Simulation summary

Crystal  Space group  Theory  Remark  Average lattice thermal conductivity at 300 K [W m⁻¹ K⁻¹]  Lattice thermal conductivity κ_⊥ (normal to c) at 300 K [W m⁻¹ K⁻¹]  Directionally averaged lattice thermal conductivity at 300 K without isotope scattering [W m⁻¹ K⁻¹]
ordered In0.5Ga0.5Bi  P3m1, #156  DFT-PBEsol  doubtful; metallic, and in good metals electrons carry most of the heat; the lattice part leaves out scattering by electrons, so may be too high  1.832  1.843  1.833